{"compound": "O dangling bond (backed by two Hf) with F in place of the O near the interface of amorphous HfO2 on monolayer MoS2", "system": "distance from interface 2 into the amorphous HfO₂: 1.2 Å", "method": "HSE06+D3(BJ)", "remark": "one site in one model; shallow levels aren't counted", "energetically favored charge state across the whole bandgap of monolayer (ML) MoS₂ [e]": 0.00}